1. H2Zn4AsPO10 (P1): r2SCAN (remark: doubtful: it includes the strain energy of another functional's geometry) formation energy referenced to the P-1 phases of HZn$_2$PO$_5$ and HZn$_2$AsO$_5$ 2.028 meV atom⁻¹